DFT results

With DFT-r2SCAN, we obtain for a defect pair of sulfur at the oxygen position and titanium at the hafnium position in monoclinic hafnium(IV) oxide (charge +2, on the O site with 3 Hf at 2.04 to 2.14 Å, atom: Ti with 6 O at 1.94 to 2.19 Å and 1 S at 2.33 Å, part of the defect) a Bader charge of Ti (ground state) of 2.20 e.

Calculations on a surface Ti atom (bonded to 3 N, and to 3 O of the adsorbate; 0.1 Å above the adsorbate-free surface's top heavy atom) beside reacted RuO4 (split into Ru (on Ti) and 4 × O (on Ti)) on bare TiN(111), ending in Ti (surface coverage 1.08 nm⁻²) with r2SCAN on r2SCAN+rVV10 geometries (remark: other products may be lower) yield a Bader charge of Ti (ground state) of 2.03 e and a Bader charge of Ti (with the core hole, counting its charge) of 1.64 e.